Within rev-vdW-DF2, N2H4 adsorbed on Ru(0001) precovered with 0.6 cymene per nm² (1.59 nm² cell, cymene: p-cymene) is found to have a shortest bond from adsorbate N to surface Ru of 2.20 Å, a N-H bond length within the adsorbate of 1.03 Å and a N-N bond length within the adsorbate of 1.47 Å.